DFT results

Formula	Symmetry	Case	Theory	Remark	Result
amorphous SiO2 with 4.1×10¹⁴ OH/cm²	-	reaction O-H* + MoO2Cl2 → O-MoO2Cl* + HCl at a full inhibitor layer of methanesulfonic acid (bound by MeSO3H + OH* → CH3SO3* + H2O; 3.4 per nm²), less one molecule per cell,, 1.45 nm² supercell	HSE06-D3(BJ)//r²SCAN+rVV10	not checked against measurements; one patch of a glass that a learned potential made; the slab has a lower form	transition-state energy referenced to the reactants at infinite separation 0.25 eV; surface reaction barrier starting from the adsorbed state 1.09 eV; ΔE_r for forming the adsorbed products from the non-interacting reactants 0.23 eV; reaction energy between isolated reactants and isolated products -0.15 eV
the gas-phase dissociation In(EtCp)Me2⁺ (rearranged) → In(EtCp)Me⁺ + CH3	-	-	ωB97M-V//ωB97X-D3(BJ)	not checked against measurements	E_diss at 0 K 1.07 eV
dissociative electron attachment to gas-phase RhS yielding S⁻ and Rh	-	-	PBE0-D3(BJ)//ωB97X-D3(BJ)	not checked against measurements; a ground state's spin is unsure; an atom's spin-orbit lowering may be too small	thermochemical threshold at 0 K 1.48 eV
reactant complex of the gas-phase oxidative addition Ru(CH3)Cp(CO) + SiH2Cl2 → RuH(SiHCl2)(CH3)Cp(CO)	-	spin singlet	ωB97M-V//ωB97X-D3(BJ)	not checked against measurements	enthalpy relative to the separated reactants at 298 K -62.3 kJ mol⁻¹
Ru(0001) (clean surface)	-	reaction CoCp(CO)2 → C7H4CoO2* + H* (by C-H scission; CoCp(CO)2 = dicarbonyl(cyclopentadienyl)cobalt) at a full inhibitor layer of acetylacetone (enol) (bound by Hacac → C5H7O2* + ½ H2; 2.5 per nm²), 1.57 nm² periodic slab, gas held at 10 Pa	transition-state theory on rev-vdW-DF2//r²SCAN+rVV10	not checked against measurements; assumes that the H is carried off; the inhibitors move aside, over an unknown barrier; with estimated vibrations	log10 of the net rate per site in s⁻¹ at 150 °C, for this reaction in the absence of competing ones -6.6; log10 of the net rate per site in s⁻¹ at 250 °C, for this reaction in the absence of competing ones -5.6; log10 of the net rate per site in s⁻¹ at 350 °C, for this reaction in the absence of competing ones -5.0
gas-phase reaction MoOF4 + HOSiH2OSiH2OH → MoO(OSiH2OSiH2OH)F3 + HF	-	path: proton relay through the neighboring OH; second reactant: a molecular model of a pair of neighbouring silanols; surface modeled: silica	PW6B95-D3(BJ)//ωB97X-D3(BJ)	not checked against measurements; the direct proton transfer may be lower	enthalpy barrier at 298 K with respect to the free reactants on the singlet potential energy surface -5.3 kJ mol⁻¹
gaseous MoCl4	-	name: molybdenum tetrachloride	B2GP-PLYP-D3(BJ)//ωB97X-D3(BJ)	the singlet is spin-contaminated, so the true gap is probably about twice this	ΔE_elec(singlet − triplet) 0.36 eV
interstitial H near the interface of Al2O3 on GaN(0001)	-	1.3 Å into the GaN from interface 1, the Ga face, (0001), of GaN against Al2O3, bonded to 1 N at charge +1, bonded to 1 Ga at charge -1	TASK	one site in one model; its depth differs with its charge; the same calculation in HSE06 missed its lab check	thermodynamic charge-state transition energy (+1/-1) from the valence band top of GaN 2.07 eV
monoclinic Hf1 O4 Zr1	Pc	C_O–V_O, polar orthorhombic phase, Hf and Zr in alternate (001) planes, charge -1, spin 1/2, on the O site with 1 Hf and 2 Zr at a mean 2.11 Å and the O site with 2 Hf and 2 Zr at a mean 2.19 Å, about C1 symmetry, nucleus: O with 2 Hf at 2.03 to 2.12 Å and 1 Zr at 2.17 Å, 3.19 Å from the atom with the most spin	HSE06	this charge is never the stable one	principal component of A(¹⁷O) with the smallest absolute value -10.5 MHz; ¹⁷O HFC principal value A_ii (second largest in magnitude) -10.6 MHz; ¹⁷O A-tensor eigenvalue of largest magnitude -21.0 MHz; core contribution to the ¹⁷O Fermi contact term 2.52 MHz
TS for the homogeneous vapor-phase exchange of ligands that converts BF3 and BCl3 into BClF2 and BCl2F	-	singlet PES, step 1/2	ωB97X-D3(BJ)	-	magnitude of the imaginary vibrational frequency 167 cm^-1; Hirshfeld charge of the first reactant fragment -0.03 e
a parallel bilayer of MoS2 in AbA BcB stacking	-	at -2% biaxial strain, sites lettered from the bottom, anions in capitals	r²SCAN+rVV10	not checked against measurements	sheet density of electrons donated by the lower layer to the upper layer 1.48 ×10¹² cm⁻²
gas-phase silylation MoH2Cp2 + SiH4 → MoH2(SiH3)Cp + CpH	-	-	ωB97X-D3(BJ)	-	entropy of activation at 298 K and 1 bar (singlet pathway, from separated reactants) -136.0 J/(mol K); ΔZPVE from the separated reactants to the singlet TS 1.5 kJ mol⁻¹
amorphous mixed oxide of indium, gallium and zinc in the atomic proportions 10:1:1	-	In atom (bonded to 6 O at 2.17 to 2.25 Å), pristine structure from quench run 4	HSE06 on r²SCAN geometries	such values missed their lab check, which had only other elements; a learned potential made the glass	¹¹⁵In NMR quadrupolar coupling parameter C_Q 162 MHz
bixbyite Sc2O3	-	As_O	DD-RSH-CAM	a charge may not be stable; the host's gap may be too wide; this method missed its lab check	(3+/4+) thermodynamic transition level above the valence band edge 2.85 eV; (3+/4+) thermodynamic transition level below the conduction band edge 4.42 eV
orthorhombic Mo1 N1	Pnma	neutral V_Mo	r2SCAN	not checked against measurements; the perfect host can distort, which makes this less sure	formation energy relative to bulk Mo 1.04 eV
bare Cu(111)	-	Cl atom (in C3H7Cl2Si; bonded to Si) of reacted Si(nPr)Cl3 (split into C3H7Cl2Si (on Cu) and Cl (on Cu)), coverage 1.14 per nm²	r²SCAN ΔSCF on r²SCAN+rVV10 geometries	its lab check passed, but had no case like this; other products may be lower	BE(Cl 2p3/2) relative to the Fermi edge with single-line experimental calibration 198.95 eV
tetragonal Al3 Ru2	I4/mmm	one O atom captured by the Ru monovacancy, oxygen with 5 Al in its first coordination shell	PBEsol on rescaled r²SCAN geometries	not checked against measurements	ZPE-uncorrected E_bind(O_i–vacancy) with attraction taken as positive 2.53 eV; energy released when the vacancy captures an interstitial O atom (positive if exothermic, with r²SCAN zero-point correction) 2.56 eV
RhSi	P213	free-standing 0.81 nm thick (111) film, 12 atomic layers, unlike faces with the top one Rh-terminated and cut 0.81 Å above the next Si layer	RPBE on rescaled r²SCAN geometries	not checked against measurements	per-atom excess energy E_exc vs. bulk (0 K) 0.332 eV atom⁻¹; effective surface energy γ_eff at 0 K (excess energy per nominal area) 1.64 J m-2
the reaction HCOOH* + I* → HCOO* + HI* on Mo(110)	-	-	rev-vdW-DF2	-	r(O···H) of the scissile bond in the transition structure 1.78 Å; H-I bond length in the transition state (forming bond) 1.73 Å; rigid-slab imaginary frequency at the first-order saddle point, given as a positive number 216 cm^-1; q_Bader(ads) at the TS -1.33 e; ΔZPE‡ (forward) -0.16 eV
polar o-phase (Pca21) ZrO2 (001) film with 6 layers of metal ions and vacuum on both sides	-	polar axis c, with 2 × (O added as a peroxide) on each face per 27 Å² cell, faces named by its polarization as cut	r²SCAN+rVV10	not checked against measurements; the film left that phase as it relaxed, and what it became depends on the search	average bond length d_avg in cation layer 1 counted from the face on the positive side of the polarization 2.116 Å; average bond length d_avg in cation layer 2 counted from the face on the positive side of the polarization 2.137 Å; average bond length d_avg in cation layer 3 counted from the face on the positive side of the polarization 2.139 Å; average bond length d_avg in cation layer 4 counted from the face on the positive side of the polarization 2.139 Å; average bond length d_avg in cation layer 5 counted from the face on the positive side of the polarization 2.137 Å; average bond length d_avg in cation layer 6 counted from the face on the positive side of the polarization 2.116 Å
gas-phase dissociative ionization e⁻ + dmp → (CH3)2NCH2CHCH2⁺ + H + 2 e⁻	-	parent molecule: 3-dimethylaminopropyl radical	ωB97M-V//ωB97X-D3(BJ)	not checked against measurements	thermochemical threshold at 0 K 9.06 eV
amorphous InGaZnO4 quenched at 3 K/ps	-	O atom (neighbours Ga at 2.04 Å (which has 5 O), In at 2.09 Å (5 O), In at 2.19 Å (6 O), In at 2.32 Å (4 O); 2.78 Å from the defect) at an O vacancy (charge +1; the missing O was bonded to 1 In, 1 Ga and 1 Zn; nearest metals In at 2.0 Å, Zn at 2.0 Å, Ga at 2.6 Å, Ga at 3.2 Å and In at 3.8 Å)	LAK on r²SCAN geometries	not checked against measurements; a learned potential made the glass; it may ionize in a larger cell; this form is never the stable one in HSE06	isotropic hyperfine interaction constant of the ¹⁷O nucleus -57.2 MHz; principal value of A(¹⁷O) with the smallest magnitude -51.4 MHz; principal ¹⁷O HFCC (middle in magnitude) -51.6 MHz; principal ¹⁷O HFCC (largest in magnitude) -68.5 MHz
NMe3 adsorbed on bare Si(100), with buckled dimers (p(2×2))	-	undissociated, 0.85 molecules/nm²	rev-vdW-DF2//r²SCAN+rVV10	the same calculation in r2SCAN+rVV10 missed its lab check	adsorption energy E_ads (negative = exothermic) -1.69 eV
Ge(100)-2×1 with the dangling bond of every dimer atom saturated by one H	-	etch step (*Ge)2(*GeH)GeH + H2(g) → (*Ge)2GeH2 + *GeH2 (H2 breaking the Ge-Ge dimer bond), 1.28 nm² surface cell	HSE06-D3(BJ)//r²SCAN+rVV10 with a ωB97M-V cluster correction	r2SCAN+rVV10 missed its lab check on barriers	E_act (adsorbed reactants → TS) 2.05 eV; ΔE‡ measured from the separated reactants 2.03 eV; reverse activation energy 2.11 eV
cubic Al1 Rh1	Pm-3m	Sc substituting for Al at the (110) antiphase boundary, displacement vector 1/2[1-11], after lateral displacement from the ideal structure	r2SCAN	-	net atomic charge of Sc from Bader analysis, site nearest the fault plane 1.55 e; d_min(Sc–X) at the site nearest the fault plane, X = any neighboring atom 2.595 Å; Bader charge of Sc far from the fault 1.56 e; d_NN(Sc) far from the fault 2.636 Å; ΔV_rel at a site remote from the fault plane 6.0 Å3
Ge-H bond oxidation by aqueous HO2⁻ (SiGe cluster model Ge(SiH3)2(OH)-H)	-	1 M etchant, +3 explicit H2O, multi-step oxidation	ωB97M-V/C-PCM//B3LYP-D4	this method missed its lab check	Gibbs energy change ΔG for forming the prereaction complex from the separated reactants at 25 °C 21.0 kJ mol⁻¹; G_rel of the intermediate (adduct, 25 °C, separated reactants as reference) 10.4 kJ mol⁻¹; G_rel of the product complex (25 °C, reference: infinitely separated reactants) -358.5 kJ mol⁻¹
bare GaN(10-10) surface	-	reaction Al(CH3)3(g) → Al(CH3)2* + CH3* (dissociative adsorption; Al(CH3)2 goes to the N atom and CH3 to the Ga atom) at two bonded surface atoms (bare Ga and bare N), 1.32 nm² surface cell	rev-vdW-DF2//r²SCAN+rVV10	not checked against measurements	ΔE_rxn from the separated reactants to the product -2.61 eV
pre-reaction complex of the gas-phase ligand exchange IrF6 + SiH3N(CH3)2 → Ir(N(CH3)2)F5 + SiH3F	-	total spin 3/2	ωB97M-V//ωB97X-D3(BJ)	not checked against measurements; strong spin-orbit coupling is left out	enthalpy relative to the separated reactants at 298 K -151.4 kJ mol⁻¹
m-Hf0.5Zr0.5O2 (space group P21/c) with substitutional Gd at 6.25% and Ti at 3.12% of cation sites plus charge-compensating vacancies at 1.56% of O sites	-	fully relaxed, single Zr15Hf14Gd2TiO63 SQS	HSE06 on r²SCAN+rVV10 geometries	not checked against measurements	energy above the polar orthorhombic phase (Pca2_1) -58.1 meV per formula unit
the gas-phase dissociation SnCl3(OEt)⁺ → SnCl2(OEt) + Cl⁺	-	-	ωB97M-V//ωB97X-D3(BJ)	not checked against measurements; the ion is at best metastable	E_diss at 0 K 6.80 eV
m-HfO2 (space group P21/c) with substitutional Al at 3.12% and Gd at 3.12% of cation sites plus charge-compensating vacancies at 1.56% of O sites	-	fully relaxed, single Hf30AlGdO63 SQS	PBEsol	-	mean static relative permittivity at constant strain 18.6; lowest principal static dielectric constant at constant strain 15.8; intermediate principal static dielectric constant (strain-clamped) 19.8; highest principal component of the static clamped-strain permittivity 20.3
amorphous mixed oxide of indium, gallium and zinc in the atomic proportions 5:1:6	-	O atom (bonded to 1 In, 1 Ga and 1 Zn; 2.92 Å from the defect) at an O vacancy holding two H (charge +2; as one H on metal and a hydroxyl; the missing O was bonded to 2 In and 1 Ga; nearest metals Ga at 1.7 Å, In at 2.1 Å, Zn at 3.2 Å, In at 3.3 Å and Zn at 3.4 Å)	r2SCAN	not checked against measurements; a learned potential made the glass; without the cell's charged background, about 0.2 eV higher per unit of positive charge; with the core hole its sign may differ	O 1s BE shift (initial state only) vs. mean O BE of the defect-free film 0.29 eV; defect-induced initial-state shift in the O 1s binding energy of the same atom -0.14 eV